MgIrGe in Pnma; r²SCAN; D_calc 9.80 g/cm^3; energy relative to the most stable decomposition products -45 meV/atom; atomization energy per atom 4.77 eV atom⁻¹; Fermi-level density of states 0.36 per eV per atom
YAsTe in Pnma; r²SCAN+rVV10; atomic volume 25 A^3/atom
copper germanium sulphide(010) surface in Imm2; r²SCAN; work function Φ 4.8 eV
Sm5Tl4 in I4/mmm; r²SCAN; atomic volume 29 A^3/atom
CaZnAl3 in I4mm; r²SCAN; D_calc 3.14 g/cm^3; energy relative to the most stable decomposition products -23 meV/atom; atomization energy per atom 3.18 eV atom⁻¹; Fermi-level density of states 0.21 per eV per atom
Rh4Ge3Sb in Pm; r²SCAN; compression modulus 166 GPa
Tc3Fe2Si3 in P63/mcm; r²SCAN; average vacancy-set energy 1.89 eV
Dy2HfO5 in Cmcm; HSE06 (remark: 4f levels left out); calculated minimum direct band gap 5.82 eV